First-principles data

crystal, symmetry, case, functional, remark, result
Mo2Ni3Pt3, R-3m, 1 + 1 superlattice, SCAN+rVV10, -, density of states within about 0.4 eV of the Fermi level 0.936 states/eV per atom; spin polarisation near the Fermi level 33.53 %
MnSnNi6, P4/mmm, 1/1 superlattice, r2SCAN+rVV10, -, density of states within about 0.4 eV of the Fermi level 0.625 states/eV per atom; spin polarisation near the Fermi level -31.25 %; largest spin moment on one atom 3.620 μB
Ba2Ca2Mg3Cd, Fmmm, 1/1 superlattice, r2SCAN meta-GGA, -, density of states within about 0.4 eV of the Fermi level 0.816 states/eV per atom
Sc3C, R-3m, -, LDA (VWN), -, density of states within about 0.4 eV of the Fermi level 1.181 states/eV per atom
CVMo, P-3m1, 2/2 superlattice, AM05, -, density of states within about 0.4 eV of the Fermi level 0.506 states/eV per atom
MoWAg2CuAl3, Pm, 2/2 superlattice, HSE06 hybrid DFT, "doubtful: the average over energy may be far from the value at the Fermi level itself, and can even change the other way", density of states within about 0.4 eV of the Fermi level 0.390 states/eV per atom
Au2MnRhS4, P2, 1/1 superlattice, DFT-LDA, -, density of states within about 0.4 eV of the Fermi level 0.418 states/eV per atom; spin polarisation near the Fermi level -67.17 %; largest spin moment on one atom 1.916 μB
TaNbNi3, P4mm, 1/1 superlattice, MGGAC, -, density of states within about 0.4 eV of the Fermi level 0.547 states/eV per atom
ReMoS2SeTe, P3m1, 1 + 1 superlattice, rev-vdW-DF2, -, density of states within about 0.4 eV of the Fermi level 0.346 states/eV per atom
MnNi4Cu3, P4/mmm, -, GGA-PBEsol, -, density of states within about 0.4 eV of the Fermi level 1.040 states/eV per atom; spin polarisation near the Fermi level 17.97 %; largest spin moment on one atom 2.869 μB; magnetocrystalline anisotropy (positive for an easy axis) -0.007 meV/atom; magnetocrystalline anisotropy per volume (positive for an easy axis) -0.096 MJ/m³; orbital moment of the most magnetic element 0.015 μB
AlYAg2, Fm-3m, -, r2SCAN meta-GGA, -, density of states within about 0.4 eV of the Fermi level 0.371 states/eV per atom
BaSrNi2Sn2, P21/m, 2/2 superlattice, DFT-LDA, -, density of states within about 0.4 eV of the Fermi level 0.580 states/eV per atom
TiRhNi4, F-43m, -, optB88-vdW, -, density of states within about 0.4 eV of the Fermi level 1.472 states/eV per atom
V2IrRh, Cmmm, 1/1 superlattice, vdW-DF-cx, -, density of states within about 0.4 eV of the Fermi level 0.821 states/eV per atom
SrPt3C, P4mm, -, vdW-DF3-opt1, -, density of states within about 0.4 eV of the Fermi level 0.225 states/eV per atom
Ir3Ge2, P-3m1, -, GGA-PBEsol, -, density of states within about 0.4 eV of the Fermi level 0.256 states/eV per atom
RhAl4, I4/m, -, BEEF-vdW, "doubtful: the average over energy may be far from the value at the Fermi level itself, and can even change the other way", density of states within about 0.4 eV of the Fermi level 0.407 states/eV per atom
WNbSe2S2, P-6m2, 2/2 superlattice, r2SCAN+D3(BJ), -, density of states within about 0.4 eV of the Fermi level 0.452 states/eV per atom
Ti2Cu5Ni5, Pmma, 2 + 2 superlattice, r2SCAN+rVV10, -, density of states within about 0.4 eV of the Fermi level 0.546 states/eV per atom
Zr2CuAsP, P3m1, 2 + 2 superlattice, MS2, -, density of states within about 0.4 eV of the Fermi level 0.419 states/eV per atom
SrCuAlN, P4/nmm, -, HSE06 hybrid DFT, doubtful, density of states within about 0.4 eV of the Fermi level 0.232 states/eV per atom
YLuLa6O2, Pmma, 2/2 superlattice, GGA-PBEsol, -, density of states within about 0.4 eV of the Fermi level 0.945 states/eV per atom
Y2CdZn, Pmma, -, GGA-PBEsol, -, density of states within about 0.4 eV of the Fermi level 0.917 states/eV per atom
hcp Y, P63/mmc, -, r2SCAN meta-GGA, -, density of states within about 0.4 eV of the Fermi level 1.643 states/eV per atom